Calculated properties

formula & space group & case & method & remark & valence band maximum below the vacuum level [eV] \\
\hline
Tl$_{2}$Cu$_{2}$SnSe$_{4}$ & #42 & (110) face, slab thickness = 8.0 Å & DFT (LDA) & - & 5.35 \\
Bi$_{3}$SbSe$_{6}$ & #11 & (010) face, slab thickness = 4.1 Å & DFT (PBEsol) & - & 5.24 \\
WMoSeTe$_{3}$ & - & S-on-Te substitution (site 1 of 3) in a sheet, 1 out of 18 & TM & doubtful & 5.06 \\
BaCuSb & #194 & (11$\bar{2}$0) face, slab thickness = 6.8 Å & N12-SX & - & 3.54 \\